a Ge dangling bond (backed by two Ge and one Si) with B in place of the Ge near the interface of SiO2 on relaxed Si0.25Ge0.75(001), 0.5 Å into the Si0.25Ge0.75 from interface 2 by TASK (remark: one site in one model; the same calculation in HSE06 missed its lab check) => energy of the 0/-1 transition level relative to the valence-band edge of Si0.25Ge0.75 0.33 eV